Calculated properties

r2SCAN+rVV10 run on Ba4RhO2 (Cmcm) finished: reflectivity (450 nm) = 36 %, reflectivity (550 nm) = 44 %, reflectivity (633 nm) = 46 %, reflectivity (650 nm) = 47 %
r²SCAN run on ScCu2Zn2Ga2 (C2/m) finished: reflectivity (450 nm) = 55 %, reflectivity (550 nm) = 57 %, reflectivity (633 nm) = 59 %, reflectivity (650 nm) = 59 %
r²SCAN run on Co2FeAl (P4/mmm) finished: reflectivity (450 nm) = 52 %, reflectivity (550 nm) = 60 %, reflectivity (633 nm) = 55 %, reflectivity (650 nm) = 53 %
r²SCAN run on ThScZn2Ga2 (P-3m1) finished: reflectivity (450 nm) = 48 %, reflectivity (550 nm) = 53 %, reflectivity (633 nm) = 58 %, reflectivity (650 nm) = 58 %
r²SCAN run on TaAl2 (Pnma) finished: reflectivity (450 nm) = 53 %, reflectivity (550 nm) = 51 %, reflectivity (633 nm) = 54 %, reflectivity (650 nm) = 54 %
r2SCAN+rVV10 run on La3PtSe2 (Immm) finished: reflectivity (450 nm) = 24 %, reflectivity (550 nm) = 22 %, reflectivity (633 nm) = 22 %, reflectivity (650 nm) = 24 %
r²SCAN run on La3Y3MgS8 (R-3m) finished: reflectivity (450 nm) = 7 %, reflectivity (550 nm) = 12 %, reflectivity (633 nm) = 16 %, reflectivity (650 nm) = 21 %
r²SCAN run on NaPtPb2 (Cmcm) finished: reflectivity (450 nm) = 50 %, reflectivity (550 nm) = 51 %, reflectivity (633 nm) = 55 %, reflectivity (650 nm) = 56 %
r²SCAN run on Ca2Pd6Sb (C2/m) finished: reflectivity (450 nm) = 50 %, reflectivity (550 nm) = 53 %, reflectivity (633 nm) = 56 %, reflectivity (650 nm) = 57 %
r2SCAN+U run on WO2 (P42/mnm) finished: reflectivity (450 nm) = 10 %, reflectivity (550 nm) = 20 %, reflectivity (633 nm) = 20 %, reflectivity (650 nm) = 19 %
r²SCAN run on Sc5ZrAs6 (C2/m) finished: reflectivity (450 nm) = 41 %, reflectivity (550 nm) = 43 %, reflectivity (633 nm) = 41 %, reflectivity (650 nm) = 41 %
r2SCAN+rVV10 run on Y6Si2BiTe3 (C2/m) finished: reflectivity (450 nm) = 34 %, reflectivity (550 nm) = 35 %, reflectivity (633 nm) = 38 %, reflectivity (650 nm) = 39 %
r²SCAN run on V3Cr (R-3m) finished: reflectivity (450 nm) = 59 %, reflectivity (550 nm) = 58 %, reflectivity (633 nm) = 57 %, reflectivity (650 nm) = 57 %
r²SCAN run on Zr3RuCu (Cmcm) finished: reflectivity (450 nm) = 53 %, reflectivity (550 nm) = 56 %, reflectivity (633 nm) = 59 %, reflectivity (650 nm) = 59 %
r²SCAN run on PtAuZn (P2/m) finished: reflectivity (450 nm) = 55 %, reflectivity (550 nm) = 60 %, reflectivity (633 nm) = 64 %, reflectivity (650 nm) = 65 %
r²SCAN run on Y2SiSe (I4_1/amd) finished: reflectivity (450 nm) = 35 %, reflectivity (550 nm) = 34 %, reflectivity (633 nm) = 34 %, reflectivity (650 nm) = 36 %